Calculated properties

* alpha-quartz SiO2 (P3221), Se on O's site, net spin 2 μB at charge +2 and 1 μB at charge +1, in a metastable form at charge +1: HSE06 (remark: the spin is unsure; such energies were too low in their lab check) photon energy of vertical emission on electron capture at charge +2, if radiative 5.09 eV, vertical photoionization energy for electron emission from charge state +1 7.22 eV, vertical emission energy for recombination of a valence band hole with the defect in charge state +1 0.60 eV, vertical photoionisation energy for hole release from charge state +2 2.73 eV
* clean (111) facet of Cu, reaction Ru(chd)(CO)3 → Ru(chd)(CO)2* + CO* (Ru(chd)(CO)3 = tricarbonyl(1,3-cyclohexadiene)ruthenium), surface cell area 0.88 nm²: r2SCAN+rVV10 (remark: this method missed its lab check on barriers; a lower, reacted state exists) energy barrier with respect to the adsorbed state 0.12 eV
* monoclinic ZrO₂, space group P21/c, with Ce substituted on 12.5% of the cation sublattice, lattice-matched to the polar phase's (111) plane under +2% biaxial strain, own minimum-energy orientation, cation disorder from a single Zr₂₈Ce₄O₆₄ SQS: r2SCAN+rVV10 effective coordination number of Ce 6.6, mean bond length at Ce sites 2.258 Å, effective coordination number of Zr 6.7, mean bond length at Zr sites 2.147 Å, effective coordination number of O 3.3, mean bond length at O sites 2.154 Å
* adsorbed CH₃NH₂ on Al-terminated θ-CuAl₂(001): rev-vdW-DF2 (remark: this method missed its lab check on binding energies) adsorption Gibbs free energy ΔG_ads(T, p) at T = 200 °C and p = 10 Pa, harmonic approximation 0.13 eV, adsorption Gibbs free energy ΔG_ads(T, p) at T = 300 °C and p = 10 Pa, harmonic approximation 0.37 eV, adsorption Gibbs free energy ΔG_ads(T, p) at T = 400 °C and p = 10 Pa, harmonic approximation 0.61 eV
* aluminum substituted for indium near the interface of amorphous Al₂O₃ with the (001) face of bixbyite In₂O₃, 6.6 Å deep in bixbyite-phase In₂O₃, relative to interface 1: TASK (remark: one site in one model; the same calculation in HSE06 missed its lab check) ε(+2/0) relative to the valence band maximum of bixbyite In₂O₃ 0.04 eV
* incoming Br atom adsorbed on Mo(110) with 8.9 C per nm² already on the surface, supercell area of 1.12 nm²: rev-vdW-DF2 (remark: the surface itself rearranges; the layer rearranges into a lower form than its reference; the layer has a lower arrangement that the search missed; may include a further rebuilding of the surface) nearest surface Mo distance from adsorbate Br 2.62 Å
* monoclinic hafnium oxide (P2_1/c), Tc-for-Hf substitution, net magnetization 1 μB (q = -2), 0 μB (q = -3): HISS + one-dimensional multiphonon theory with HSE06 coupling (remark: one charge is never the lowest (negative U); a lower electronic state was found; the carrier changes its orbital on the way; one vibration describes it poorly; such values missed their lab check badly, and real capture can be far faster) direct MPE electron capture cross section at 300 K (initial charge -2) 1.1e-24 cm²
* cubic Ir (Fm-3m, #225), self-supporting film (orientation (110), thickness 0.95 nm), 7 monolayers, 300 K, transport along [1-10]: PBEsol + non-self-consistent spin-orbit coupling on rescaled r2SCAN geometries (remark: not checked against measurements) G_ball/W 17.6 G₀/nm, ballistic conductance per unit cross-sectional area 1.44 ×10¹⁵ S/m², ballistic conductance per area normalized to the bulk value 0.741, electrical conductivity normalized to the bulk value for the same constant relaxation time 0.445